HSE06 on r²SCAN geometries predicts that an H atom (neighbours Zn at 1.63 Å (which has 4 O), In at 1.98 Å (4 O); nearest O at 2.49 and 2.56 Å) at interstitial H (charge -1; as H on metal; nearest metals Zn at 1.6 Å, In at 2.0 Å, Zn at 3.2 Å, Zn at 3.3 Å and In at 3.7 Å) in amorphous InGaZnO4 of low density (5.53 g/cm³) (remark: such values missed their lab check, which had only other elements; a learned potential made the glass; usually not the lowest form at this charge) has a ²H QCC (C_Q) of 0.051 MHz and an electric field gradient asymmetry parameter of 0.59. HSE06 on r²SCAN geometries gives an H atom (neighbours Zn at 1.58 Å (which has 3 O), Zn at 1.90 Å (4 O); nearest O at 2.49 and 2.51 Å) at interstitial H (charge -1; as H on metal; nearest metals Zn at 1.6 Å, Zn at 1.9 Å, Zn at 2.4 Å, Zn at 2.4 Å and Zn at 2.9 Å) in amorphous InZnO_x (In/Zn = 1/5) (remark: such values missed their lab check, which had only other elements; a learned potential made the glass; usually not the lowest form at this charge) a ²H QCC (C_Q) of 0.066 MHz and an electric field gradient asymmetry parameter of 0.20. HSE06 on r²SCAN geometries predicts that an H atom (of a hydroxyl; nearest O at 0.971 and 2.14 Å; its O has Ga at 2.03 Å (which has 6 O), In at 2.18 Å (4 O), In at 2.22 Å (6 O)) at interstitial H (charge -1; as a hydroxyl; nearest metals Ga at 2.3 Å, In at 2.5 Å, In at 2.5 Å, In at 2.8 Å and Ga at 2.9 Å) in amorphous indium gallium zinc oxide with an atomic ratio of In:Ga:Zn = 3:1:1 (remark: such values missed their lab check, which had only other elements; a learned potential made the glass; it may ionize in a larger cell; metals trap two of the electrons, and in HSE06 such forms are almost never as stable as charge +1; includes a lasting rearrangement of the glass) has a ²H QCC (C_Q) of 0.283 MHz and an electric field gradient asymmetry parameter of 0.03. r2SCAN gives an H atom (neighbours In at 1.90 Å (which has 5 O), In at 2.07 Å (5 O), In at 2.35 Å (5 O); nearest O at 2.79 and 2.80 Å) at an O vacancy holding two H (charge 0; as two H on metals; the missing O was bonded to 4 In; nearest metals In at 2.0 Å, In at 2.2 Å, In at 2.3 Å, In at 2.6 Å and In at 3.7 Å) in amorphous In2O3 (remark: such values missed their lab check, which had only other elements; a learned potential made the glass) a ²H QCC (C_Q) of 0.051 MHz and an electric field gradient asymmetry parameter of 0.25. LAK on r²SCAN geometries predicts that an H atom (of a hydroxyl; nearest O at 0.972 and 2.39 Å; its O has Zn at 2.04 Å (which has 4 O), Zn at 2.12 Å (4 O), Zn at 2.21 Å (5 O)) at interstitial H (charge -1; as a hydroxyl; nearest metals Zn at 2.4 Å, Zn at 2.6 Å, Zn at 2.7 Å, Zn at 2.7 Å and Zn at 2.9 Å) in amorphous InZnO_x (In/Zn = 1/1) (remark: such values missed their lab check, which had only other elements; a learned potential made the glass; it may ionize in a larger cell; metals trap two of the electrons, and in HSE06 such forms are almost never as stable as charge +1; includes a lasting rearrangement of the glass) has a ²H QCC (C_Q) of 0.285 MHz and an electric field gradient asymmetry parameter of 0.06. LAK on r²SCAN geometries predicts that an H atom (neighbours In at 1.78 Å (which has 5 O), Ga at 2.05 Å (4 O), In at 2.30 Å (4 O); nearest O at 2.34 and 2.40 Å) at interstitial H (charge -1; as H on metal; nearest metals In at 1.8 Å, Ga at 2.1 Å, In at 2.3 Å, Ga at 3.3 Å and In at 3.4 Å) in amorphous InGaO_x (In/Ga = 1/1) (remark: such values missed their lab check, which had only other elements; a learned potential made the glass; usually not the lowest form at this charge) has a ²H QCC (C_Q) of 0.060 MHz and an electric field gradient asymmetry parameter of 0.36.